First-principles data

PBEsol run on Hg3S2Se (I-4m2), constrained to the Cd3S2Se lattice (remark: doubtful) finished: VRH shear modulus G = 12.62 GPa, Hill-averaged Young's modulus = 35.58 GPa, elastic modulus C11 = 89.65 GPa, elastic modulus C12 = 46.54 GPa, elastic modulus C13 = 60.71 GPa, elastic modulus C33 = 74.10 GPa
Stillinger-Weber (force field) run on Cd3HgS3Se (P3m1) finished: VRH shear modulus G = 34.23 GPa, Hill-averaged Young's modulus = 86.10 GPa, elastic modulus C11 = 106.9 GPa, elastic modulus C12 = 36.29 GPa, elastic modulus C13 = 33.48 GPa, elastic modulus C33 = 112.9 GPa
MACE-MPA-0 (machine-learned potential) run on ordered Zr0.25Hf0.75O2 (C222) finished: VRH shear modulus G = 42.56 GPa, Hill-averaged Young's modulus = 117.4 GPa, Poisson's ratio (Voigt–Reuss–Hill average) = 0.379, polycrystalline P-wave velocity = 5.501 km s⁻¹, isotropic aggregate VS = 2.426 km s⁻¹, Debye temperature (elastic) = 334.8 K
PBE run on rock-salt LaN (Fm-3m) finished: VRH shear modulus G = 67.51 GPa, Hill-averaged Young's modulus = 171.2 GPa, elastic modulus C11 = 205.4 GPa, elastic modulus C12 = 81.58 GPa, elastic modulus C44 = 71.51 GPa, Poisson's ratio (Voigt–Reuss–Hill average) = 0.268